Simulation summary

r²SCAN on HSE06 geometries gives a vacancy on the O sublattice complexed with a Ga atom occupying a Zr lattice site (VO–GaZr) in monoclinic ZrO2 (charge +2, spin 1/2, on the O site with 3 Zr at a mean 2.09 Å, about C1 symmetry, nucleus: Zr with 7 O at 2.03 to 2.68 Å, 2.68 Å from the atom with the most spin) (remark: the isotropic part is numerically unsure by about 3 MHz; the isotropic part lacks core polarization; in a test radical the isotropic part was over 25% off the all-electron value) an a_iso(⁹¹Zr) of 2.98 MHz.